According to DFT-HSE06, Ti16Al15Ge (space group No. 139) has a density of states within about 0.4 eV of the Fermi level of 0.559 states/eV per atom.